According to a mean-field microkinetic model on r2SCAN+rVV10//rev-vdW-DF2 (worse than guessing on published processes), thermal ALD of NbSi2 on Si-terminated NbSi2(10-12) from NbCl5, then SiH2I2 (doses: 10 Pa for 2 s then 100 Pa for 10 s, with 5 s purges) (remark: this model missed its lab check; some by-products' volatility is assumed; saturation is unsure, as dense layers rebuild the surface; etching; that may be false, as this functional puts deposition too far uphill; the amount may depend on the film's assumed reach) has a net Nb GPC at 300 °C of -3.4 atoms/nm², a net Si GPC at 300 °C of -6.8 atoms/nm², a net Nb GPC at 400 °C of -5.0 atoms/nm² and a net Si GPC at 400 °C of -10 atoms/nm².